Computed values

Calculations on a neutral Nb vacancy (7-fold site) in Nb5Se4 (I4/m) (27-atom cell, Se-rich) with DFT (PBEsol) yield a formation energy of -0.98 eV.

Calculations on a neutral Mn vacancy in Mg3MnTe4 (P-4m2) (32-atom cell, from the pure elements) with DFT (PBE) yield a formation energy of 1.70 eV.